Computed values

Within DFT-HSE06, a Zn atom occupying an Ag lattice site in Ag1 Cd1 Cu1 Ge1 Se4 (I-4, no. 82) (1 out of 4) (remark: doubtful: it includes the strain energy of another functional's geometry) is found to have an energy of substitution of 0.01 eV. Sr2AlBiO6 (I4/m) was studied in EV93, where its CBM effective mass equals 0.38 m₀. Nb3Au (Pm-3n) was studied in OFR2, where its formation energy from the elements equals -0.13 eV atom⁻¹. Within DFT-HSE06, an In atom occupying a Zn lattice site in Mg1 O8 Sc4 Zn1 (R3m, no. 160) (1 out of 4) (remark: doubtful: it includes the strain energy of another functional's geometry) is found to have an energy of substitution of 1.96 eV. Within SevenNet-l3i5 (machine-learned potential), MgHg4Te5 (R3m) (remark: without LO-TO splitting) is found to have a highest-frequency Γ mode without LO–TO splitting of 234 cm-1. Within rVV10, a neutral Zr vacancy defect in I2 S2 Zr1 (C2/m, no. 12) (calculated in a cell of 30 atoms) is found to have a net magnetic moment of the simulation cell (spin only) of 0.009 μB and a largest atomic spin magnetic moment of 0.111 μB. Ir1 Nb3 (Pm-3n, no. 223) was studied in r²SCAN+rVV10+SOC, where its density of states within about 0.4 eV of the Fermi energy equals 0.663 states/eV per atom. Within SevenNet-l3i5 (machine-learned potential), CaRh2In (R-3m) is found to have a mean atomic volume of 21.6 A^3/atom.